an isolated pair of neutral Cl and Ga atoms (lowest electronic state found, relative to the separate atoms) was studied in scalar-relativistic MP2 (remark: not checked against measurements), where its pair interaction energy at an interatomic distance of 1.8 Å equals -3.229 eV and its pair interaction energy at an interatomic distance of 2 Å equals -4.634 eV.
An O atom (bonded to 2 In and 2 Zn at 1.99 to 2.46 Å) in a-In-Zn-O (cation ratio In:Zn = 1:3) (defect-free, quenched sample 2) was studied in HSE06 on r²SCAN geometries (remark: such values missed their lab check; a learned potential made the glass), where its oxygen-17 quadrupolar coupling C_Q equals 1.67 MHz.
Within r²SCAN on r²SCAN+rVV10 geometries, a Si atom (bonded to H and 3 N) of intact adsorbed SiH(NMe2)3 on pristine copper (111) substrate (coverage 1.14 per nm²) is found to have a net Bader charge of the silicon atom in the ground state of 2.96 e, a Bader charge of Si with the core hole (hole charge included) of 2.57 e and an adsorbate's uptake of Bader electrons in response to core ionisation (overstates the charge transfer) of 0.48.
Within B2GP-PLYP-D3(BJ)//ωB97X-D3(BJ), the fragmentation of an isolated GaH(NH₂)₂ molecule into GaH(NH₂)⁻ and NH₂ upon electron attachment (remark: not checked against measurements) is found to have a 0 K thermochemical limit for the reaction of 2.75 eV.